First-principles data

| compound | symmetry | case | theory | remark | result |
|---|---|---|---|---|---|
| non-crystalline In–Ga–Zn oxide with [In]:[Ga]:[Zn] = 3:1:2 | - | Ga atom (bonded to 4 O at 1.85 to 1.90 Å), non-defective cell, melt-quench realization 6 | HSE06 on r²SCAN geometries | such values missed their lab check; a learned potential made the glass | quadrupole coupling C_Q of ⁷¹Ga 14.9 MHz |
| NiHCl adsorbed on Ni(111) | - | - | RPBE//rev-vdW-DF2 | the same calculation in rev-vdW-DF2 missed its lab check | formation energy (against Ni(s) and HCl(g)) -0.44 eV |
| diamond cubic Si | Fd-3m | Al on Si's site next to a vacancy of Si, charge +1, atom: Al with 6 Si at 2.77 to 2.83 Å, part of the defect | PBEsol ΔSCF on r²SCAN geometries | such values missed their lab check, which had only other elements; HSE06 may give another structure; one k-point can split like atoms by about 0.3 eV; less sure, as charge may have moved towards the hole | core-level Al 2p binding-energy shift (relative to Al on Si's site at charge -1) 1.91 eV |
| bare wurtzite ZnO(10-10) surface | - | surface O atom (bonded to 3 Zn, and to Hf of the adsorbate; 1.0 Å below the adsorbate-free surface's top heavy atom; one of 2 alike) beside the adsorbed product of the step HfCl3* → HfCl2* + Cl* (earlier: HfCl4 dissociates at its bond to Cl), adsorbate coverage of 0.75 per nm² | r²SCAN ΔSCF on r²SCAN+rVV10 geometries | its lab check passed, but had no case like this; the product may have lower forms | core-level O 1s binding energy (from the vacuum level of the adsorbate-free surface, calibrated to one measured line) 535.77 eV; core-level O 1s binding-energy shift (relative to the substrate's own line) 0.31 eV; initial-state part of the O 1s shift (relative to the substrate's own line) 0.16 eV; final-state (screening) part of the O 1s shift (relative to the substrate's own line) 0.15 eV |
| interstitial O solute at the asymmetric Σ75 CSL boundary (3 -4 0)/(2 -11 10) (misorientation angle 52.2°) in CsCl-structure RuAl | - | position 115 in the MLIP stability order of 127 sites (most stable = 1), coverage of 0.75 solute atoms per nm² | RPBE | not checked against measurements | segregation energy from its most stable site in bulk RuAl (negative if bound) 0.38 eV |
| the gas-phase ion-pair formation e⁻ + SnMe3(OCH2CF3) → SnMe2(OCH2CF3)⁺ + CH3⁻ + e⁻ | - | - | r²SCAN-D4//ωB97X-D3(BJ) | not checked against measurements | thermochemical threshold energy at 0 K 9.37 eV |
| α-Al2O3 | R-3c | interstitial Mo, in its lowest form at each charge | r2SCAN | not checked against measurements | transition level above valence band (+1/0) 5.22 eV; pressure coefficient of the transition level's height above the valence band (+1/0) -1 meV/GPa; pressure coefficient of the transition level's depth below the conduction band (+1/0) 50 meV/GPa |
| hydrogen at an interstitial site near the junction of orthorhombic-phase Hf0.5Zr0.5O2(100) and amorphous SiO2 | - | 0.9 Å deep in the amorphous SiO2 measured from interface #1, number of bonds: 1 to O for charge +1 e, 1 to Si for charge -1 e | HSE06 | one site in one model; the H stays a proton, with its electrons on the stack's own atoms; this method missed its lab check | isotropic Zr-91 hyperfine coupling of the atom with the most spin (charge state 0) 12.4 MHz |